r2SCAN predicts that Pt$_{2}$TiSi [Cmcm, No. 63] has a formation energy of -0.94 eV/atom.